gaseous TiCpBr, name: bromo(cyclopentadienyl)titanium; PBE0-D3(BJ)//ωB97X-D3(BJ) (remark: not checked against measurements; a ground state's spin is unsure); AEA: 0.69 eV; vertical electron detachment energy of the anion: 0.73 eV
gaseous BF2(SMe2), name: (dimethyl sulfide)difluoroboron; ωB97M-V//ωB97X-D3(BJ) (remark: not checked against measurements); adiabatic EA (anion relaxes to weakly associated fragments): 1.07 eV
gaseous HfCl2(NCO), name: dichloro(isocyanato)hafnium; ωB97M-V//ωB97X-D3(BJ) (remark: not checked against measurements); AEA: 1.37 eV
gaseous SiF2Cl, name: chlorodifluorosilyl radical; r2SCAN-D4//ωB97X-D3(BJ) (remark: this method's mean absolute error is over its lab check's limit); AEA: 2.40 eV